DFT results

Compound, Symmetry, Method, Result
Ta3FeAl2C, Fd-3m, DFT (r2SCAN), occupation n_5d per Ta atom 4.0; occupied Ta 5d band centre relative to E_F -2.92 eV; occupation n_3d per Fe atom 6.9; occupied Fe 3d band centre relative to E_F -2.16 eV; occupation n_3p per Al atom 2.5; occupied Al 3p band centre relative to E_F -3.49 eV
CeF6Fr3, "C2/m, no. 12", r2SCAN+U, occupation n_5d per Ce atom 1.0; Ce 5d-band center vs. VBM (occupied states) -5.79 eV; occupation n_4f per Ce atom 1.2; Ce 4f-band center vs. VBM (occupied states) -0.48 eV; occupation n_2p per F atom 5.7; F 2p-band center vs. VBM (occupied states) -5.24 eV
Ag2BaBr8Np, "P-1, no. 2", r2SCAN+U, occupation n_4d per Ag atom 9.9; Ag 4d-band center vs. VBM (occupied states) -2.15 eV; occupation n_5p per Ba atom 6.0; Ba 5p-band center vs. VBM (occupied states) -12.36 eV; occupation n_6d per Np atom 2.2; occupation n_5f per Np atom 3.8
BaSr2RuO6, P21/c, DFT (r2SCAN), occupation n_5p per Ba atom 5.8; occupied Ba 5p band centre relative to E_F -11.25 eV; occupation n_4d per Ru atom 5.4; occupied Ru 4d band centre relative to E_F -4.70 eV; occupation n_2p per O atom 5.1; occupied O 2p band centre relative to E_F -2.36 eV